Calculated properties

Within r²SCAN on HSE06 geometries, Cr on Ti's site in anatase TiO2 (I41/amd) (charge +2, spin 1, about Cs symmetry, nucleus: Cr with 6 O at 1.62 to 2.06 Å, part of the defect and with the most spin) (remark: transition-metal guests' couplings missed their lab check; a lower, rearranged state exists; the ground state is unsure; the orbital term is left out, and may be large; in a test radical the isotropic part was over 25% off the all-electron value) is found to have an anisotropic hyperfine constant b of ⁵³Cr (A∥ = a + 2b) of 13.0 MHz.